We ran DFT (r2SCAN) on RuNi3Ge2Si2 (Amm2) (+1% uniaxial strain along [010]) and found that its longest distance from Ge to its first shell of neighbours is 2.791 Å and its mean transverse strain is -0.401 %.
When tetragonal Mn₃Al (P4/mmm, #123) is calculated with r²SCAN-L, the formation energy is -0.07 eV/atom.